With r²SCAN+rVV10, we obtain for ZrCl4 adsorbed on the clean Pt(111) surface (non-dissociative adsorption, θ = 0.94 nm⁻²) a shortest bond from adsorbate Zr to surface Pt of 2.51 Å, a shortest bond from adsorbate Cl to surface Pt of 2.42 Å and a largest Zr-Cl bond length change, adsorbed minus free molecule of 0.220 Å.